Calculated properties

r²SCAN+rVV10 predicts that a two-dimensional (2D) nanosheet of CaTlSCl (space group R3m, rhombohedral) (1 layer) has a hole eff. mass (directional harmonic avg.) of 5.801 m₀.